First-principles data

* Ni6Ga4AlIn intermetallic (I4/mmm, tetragonal): DFT (LDA) (remark: doubtful: it includes the strain energy of another functional's geometry) ΔE_mix vs. P4/mmm Ni3Ga2Al and P4/mmm Ni3Ga2In 22.74 meV per atom